DFT results

| crystal | case | functional | remark | transition-state energy relative to the gas-phase reactant [eV] |
|---|---|---|---|---|
| loss of one H atom from adsorbed CH3CH2I to the Mo(110) surface, leaving CH3CHI* and H*, at a fluorine precoverage of 10.7 atoms per nm² | A = 1.12 nm² | r2SCAN+rVV10//rev-vdW-DF2 | the same calculation in rev-vdW-DF2 missed its lab check on clean surfaces' barriers; the layer has a lower arrangement that the search missed; the layer rearranges into a higher form than its reference, and a lower one may exist; any barrier to entering the layer is left out | 0.10 |
| Nb(CH3)3Cl2* → Nb(CH3)2Cl2* + CH3* on Si-terminated NbSi2(10-12) with 6.5 CH3 nm⁻² preadsorbed | A = 1.53 nm² | optB88-vdW//rev-vdW-DF2 | the same calculation in rev-vdW-DF2 missed its lab check on clean surfaces' barriers; the barrier may be far too high, as the path may not begin at the reactant's lowest pose; the saddle has no imaginary mode on a rigid slab; the surface itself rearranges; the layer rearranges into a higher form than its reference, and a lower one may exist; may include a further rebuilding of the surface | 1.03 |
| the reaction H2* → 2 H* on Si-terminated tetragonal WSi2(112) precovered with 8.0 Cl per nm² | 1.24 nm² cell | rev-vdW-DF2 | this method missed its lab check on clean surfaces' barriers; the layer has a lower arrangement that the search missed; the surface itself rearranges; may include a further rebuilding of the surface; the saddle is mainly another motion than the bond's breaking | 0.61 |
| the reaction Co(CO)3(NO)* → Co(CO)3* + NO* on Co/Si-terminated CoSi(100) precovered with 20.5 Co per nm² | 1.17 nm² cell | RPBE//rev-vdW-DF2 | - | -1.22 |
| scission of surface-bound RhH(CO)4 into surface-bound RhH(CO)3 and CO on Rh(111) predosed with H to 9.9 atoms/nm² | A = 1.01 nm² | r2SCAN+rVV10//rev-vdW-DF2 | the same calculation in rev-vdW-DF2 missed its lab check on clean surfaces' barriers; the slab's lower magnetic state isn't used | -3.98 |
| CH3CH2OH* → CH3CHOH* + H* on Ru(0001) with 1.3 2,4-dimethylpentadienyl ligands per nm² preadsorbed | 1.59 nm² cell, dmpd: 2,4-dimethylpentadienyl | rev-vdW-DF2 | this method missed its lab check on clean surfaces' barriers; any barrier to entering the layer is left out | -0.02 |
| the reaction Si3H8* → SiH3SiH2SiH2* + H* on Si-terminated IrSi(011) (axes b < a < c) precovered with 5.1 F per nm² | 1.57 nm² cell | optB88-vdW//rev-vdW-DF2 | the same calculation in rev-vdW-DF2 missed its lab check on clean surfaces' barriers; any barrier to entering the layer is left out | -0.81 |
| reaction HI* → H* + I* on Ru/Si-terminated CsCl-type RuSi(110) precovered with 5.1 I per nm² | A = 0.97 nm² | RPBE//rev-vdW-DF2 | any barrier to entering the layer is left out | 0.64 |